Computed values

formula  space group  theory  enthalpy of formation [eV/atom]
rhombohedral In2Ga3NSb4  R3m, No. 160  r²SCAN  0.1
MnMgGe  I4mm  SCAN+rVV10  0.0